First-principles data

| Compound | Case | Theory | Remark | Initial-state adsorption energy ΔE_ads (negative if energetically favourable) [eV] | Energy of the separated products relative to the separated reactants [eV] | Energy of the adsorbed products relative to the separated reactants, prior to desorption [eV] | Gaseous product desorption energy [eV] |
|---|---|---|---|---|---|---|---|
| α-quartz SiO2(10-10) with 7.6 vicinal silanols per nm² | reaction O-H* + Si2Cl6 → O-Si(SiCl3)Cl2* + HCl (first ligand exchange; SiCl3 = trichlorosilyl), 1.31 nm² cell | HSE06-D3(BJ)//r2SCAN+rVV10 with a ωB97M-V cluster correction | not checked against measurements | -0.65 | -0.41 | -0.47 | 0.05 |